Simulation summary

| compound | case | functional | average Ru–F bond length between deposited atoms and the substrate [Å] |
|---|---|---|---|
| hcp Ru(11-20) with 7.5 F atoms per nm², deposited at random and annealed | mean of 2 samples, 80 Å² surface cell | r2SCAN meta-GGA | 2.08 |